We ran r2SCAN+U on cobalt(II) oxide (P-3m1) (remark: the magnetic order is undecided) and found that its maximum on-site magnetic moment is 2.63 μ_B, its μ_0M is 0.11 T, its absolute value of the spin polarization at E_F is 18 % and its energetic preference for ferromagnetism over the lowest-lying alternative ordering is -38 meV per magnetic atom. Experiment gives CoO (NaCl type, Fm-3m) an ordered moment of 3.8 μB (for Co, extrapolated to 0 K).
We ran HSE on KPF6 (R-3) and found that its theoretical smallest direct gap is 10.08 eV.
When Na2RuIrO6 (P21/c) is calculated with r2SCAN+rVV10, the maximum on-site magnetic moment is 1.26 μ_B, the μ_0M is 0.01 T, the absolute value of the spin polarization at E_F is 5 % and the energetic preference for ferromagnetism over the lowest-lying alternative ordering is -78 meV per magnetic atom.
When Th6Ni5Bi5Sb3 (R3m) is calculated with r²SCAN, the heat of formation is -0.56 eV atom⁻¹.